First-principles data

LaP2 [Cc] by r2SCAN => ε_∞ 13.5, ionic permittivity 8.89, refractive index n 3.68, birefringence δ 0.086, below-gap reflectance 0.328, electronic part of the polarisability (α_el) 13.4 Å³ per formula unit
Ca2ScMoO6 [P2_1/c] by r2SCAN+U and HSE06 => ε_∞ 4.69, ionic permittivity 25.4, refractive index n 2.17, birefringence δ 0.037, below-gap reflectance 0.136, electronic part of the polarisability (α_el) 15.9 Å³ per formula unit
MnFeO(BO3) [Pnma] by HSE06 => ε_∞ 4.43, refractive index n 2.10, birefringence δ 0.051, below-gap reflectance 0.127, electronic part of the polarisability (α_el) 9.07 Å³ per formula unit
Au2O3 [Fdd2] by HSE06 => ε_∞ 6.67, refractive index n 2.58, birefringence δ 0.632, below-gap reflectance 0.195, electronic part of the polarisability (α_el) 10.3 Å³ per formula unit
Sn3GeO8 [Immm] by r2SCAN => ε_∞ 4.15, ionic permittivity 8.32, refractive index n 2.04, birefringence δ 0.087, below-gap reflectance 0.117, electronic part of the polarisability (α_el) 16.7 Å³ per formula unit
AgSc(SO4)2 [C2/m] by HSE06 => ε_∞ 2.71, refractive index n 1.65, birefringence δ 0.031, below-gap reflectance 0.060, electronic part of the polarisability (α_el) 14.3 Å³ per formula unit
KTcCl3 [C2/c] by HSE06 => ε_∞ 3.33, refractive index n 1.83, birefringence δ 0.104, below-gap reflectance 0.085, electronic part of the polarisability (α_el) 12.8 Å³ per formula unit
La3MnGaSe7 [P6_3] by HSE06 => ε_∞ 7.42, refractive index n 2.72, birefringence δ 0.028, below-gap reflectance 0.214, electronic part of the polarisability (α_el) 50.0 Å³ per formula unit